First-principles data

| Formula | Functional | Interfacial energy per unit area (γ_int) [J m-2] |
|---|---|---|
| HfMo2–AlN (10-10) interface | DFT (r2SCAN) | 2.36 |
| WGe2–InAlAs2 (001) interface | DFT (r2SCAN) | 1.40 |